DFT results

Within DD-PBE0 on HSE06 geometries, the Ca_Ga–Li_Ga complex in beta-Ga2O3 (C2/m) (charge 0, spin 1/2, on the Ga site with 4 O at a mean 1.84 Å and the Ga site with 6 O at a mean 2.00 Å, about C1 symmetry, nucleus: Li with 4 O at 1.77 to 2.29 Å, part of the defect, 2.47 Å from the atom with the most spin) is found to have an isotropic ⁷Li hyperfine coupling a of -1.37 MHz, an axial ⁷Li hyperfine coupling b (A∥ = a + 2b) of 2.24 MHz, a quadrupole coupling eQVzz/h of ⁷Li of 0.39 MHz and a net spin on the atom (in its Voronoi cell) of -0.001 electrons.

Li on Ga's site next to interstitial H in wurtzite GaN (P63mc) (charge 0, spin 1/2, about Cs symmetry, nucleus: Li with 4 N at 1.89 to 2.39 Å, 1 H at 1.90 Å and 3 Ga at 2.59 to 2.69 Å, part of the defect, 2.12 Å from the atom with the most spin) was studied in DFT-HSE06, where its isotropic ⁷Li hyperfine coupling a equals 2.12 MHz, its axial ⁷Li hyperfine coupling b (A∥ = a + 2b) equals 3.92 MHz, its quadrupole coupling eQVzz/h of ⁷Li equals 0.44 MHz, its field-gradient asymmetry η equals 0.74, its net spin on the atom (in its Voronoi cell) equals 0.034 electrons and its net p spin on the atom (in its PAW sphere) equals 0.004 electrons.